DFT results

Experimentally, SnS (Pnma) has an ionisation energy of 4.71 eV (single crystal, 300 K, XPS). When the (010) surface of SnS in Pnma (8.1 Å film) is calculated with DFT-LDA, the ionization potential (IP) is 5.20 eV.